DFT results

AgBiTe (#12), compare: mixture by LDA => calculated LDA band gap 0.00 eV
Ba3Ir4In4 (#217), compare: mixture by LDA => calculated LDA band gap 0.00 eV
β′-TaRu, compare: elements by LDA => calculated LDA band gap 0.00 eV
GaZr4N3 (#194), compare: mixture by LDA => calculated LDA band gap 0.00 eV